First-principles data

| formula | space group | method | result |
|---|---|---|---|
| barium magnesium indium germanide Ba2Mg4InGe3 | P-4m2 | DFT-r2SCAN | quadrupole coupling size (In) 424 MHz; highest NQR line (In) 70.7 MHz |
| sodium barium phosphide NaBaP | P-62m | r²SCAN+rVV10 | electron density of states mass 0.47 m_e; effective density of conduction states at 300 K 8.2e+18 per cm³; distance to the next conduction band 0.48 eV; hole mass 0.44 m_e; hole density of states mass 0.54 m_e; effective density of valence states at 300 K 1e+19 per cm³ |
| intermetallic Sc2ZrIr3 | Cmmm | DFT-r2SCAN | states at Fermi level with spin-orbit coupling 0.33 per eV per atom; cohesive energy with spin-orbit coupling 6.49 eV/atom |
| Ti6BBi2 | P-62m | DFT-r2SCAN | volume 17.5 Å³/atom |